Compound & Space group & Case & Method & Remark & Result \\
\hline
β-silicon nitride & P6$_{3}$/m, no. 176 & As-for-N substitution (As$_\text{N}$), N site surrounded by 3 Si atoms averaging 1.74 Å away, m$_{tot}$(q = -2) = 0 μB, m$_{tot}$(q = -3) = 1 μB & DFT-r2SCAN & it has rearranged away from the named sites; one charge is never the lowest (negative U); such values missed their lab check & relaxation energy (charge -2, from the geometry of charge -3) 1.02 eV; Huang Rhys factor (charge -2, from the geometry of charge -3) 41; effective phonon energy (charge -2, along the -2/-3 configuration coordinate) 21 meV; relaxation energy (charge -3, from the geometry of charge -2) 1.15 eV; Huang Rhys factor (charge -3, from the geometry of charge -2) 42; effective phonon energy (charge -3, along the -2/-3 configuration coordinate) 24 meV \\
monoclinic hafnium oxide & - & complex of a Nb-for-Hf substitution and an O vacancy (Nb$_\text{Hf}$–V$_\text{O}$), oxygen site having 3 hafnium neighbours, mean distance 2.08 Å, excess of spin-up over spin-down worth 1 μB at charge -2 and 2 μB at charge -3, charge -2 relaxed to a metastable form & DD-r2SCAN & a lower electronic state was found; the spin is unsure; such values missed their lab check & relaxation energy (charge -2, from the geometry of charge -3) 0.80 eV; Huang Rhys factor (charge -2, from the geometry of charge -3) 22; effective phonon energy (charge -2, along the -2/-3 configuration coordinate) 28 meV; relaxation energy (charge -3, from the geometry of charge -2) 0.80 eV; Huang Rhys factor (charge -3, from the geometry of charge -2) 22; effective phonon energy (charge -3, along the -2/-3 configuration coordinate) 28 meV \\
α-quartz silica & - & As-for-O substitution (As$_\text{O}$), net magnetization 1 μB (q = +2), 0 μB (q = +1), metastable geometry for q = +1 & DFT-r2SCAN & it has rearranged away from the named sites; a lower electronic state was found; a lower state was found; such values missed their lab check & relaxation energy (charge +2, from the geometry of charge +1) 0.96 eV; Huang Rhys factor (charge +2, from the geometry of charge +1) 21; effective phonon energy (charge +2, along the +2/+1 configuration coordinate) 34 meV; relaxation energy (charge +1, from the geometry of charge +2) 0.98 eV; Huang Rhys factor (charge +1, from the geometry of charge +2) 22; effective phonon energy (charge +1, along the +2/+1 configuration coordinate) 34 meV \\
diamond cubic silicon & - & interstitial Cl (Cl$_\text{i}$), net spin moment: 0 μB for charge +1, 1 μB for charge 0 & DFT-r2SCAN & depends on the cell's size; such values missed their lab check & relaxation energy (charge +1, from the geometry of charge 0) 0.02 eV; Huang Rhys factor (charge +1, from the geometry of charge 0) 0.84; effective phonon energy (charge +1, along the +1/0 configuration coordinate) 28 meV; relaxation energy (charge 0, from the geometry of charge +1) 0.02 eV; Huang Rhys factor (charge 0, from the geometry of charge +1) 0.74; effective phonon energy (charge 0, along the +1/0 configuration coordinate) 24 meV \\
4H-silicon carbide & - & C vacancy (V$_\text{C}$), quasi-cubic C site, spin moment 0 μB in charge state 0 and 1 μB in charge state -1 & DD-r2SCAN & a lower electronic state was found; one charge is never the lowest (negative U); such values missed their lab check & relaxation energy (charge 0, from the geometry of charge -1) 0.77 eV; Huang Rhys factor (charge 0, from the geometry of charge -1) 21; effective phonon energy (charge 0, along the 0/-1 configuration coordinate) 34 meV; relaxation energy (charge -1, from the geometry of charge 0) 0.57 eV; Huang Rhys factor (charge -1, from the geometry of charge 0) 18; effective phonon energy (charge -1, along the 0/-1 configuration coordinate) 27 meV \\